DFT results

With HISS, we obtain for a neutral vacant Se site (site 2 of 4) in CrPSe$_{4}$ in P$\bar{1}$, triclinic (36-atom host supercell) a calculated largest eigenvalue gap in the neighborhood of the Fermi level of 1.615 eV, a calculated energy separation between the highest filled and lowest empty states of 1.615 eV, a total spin magnetic moment of the cell of 18 Bohr magnetons and a highest spin moment of any atom of 3.261 Bohr magnetons.
With MACE-MPA-0 (machine-learned potential), we obtain for LaPd$_{2}$Rh$_{2}$Hg in Imm2, orthorhombic an E$_{form}$ of -0.4 eV/atom.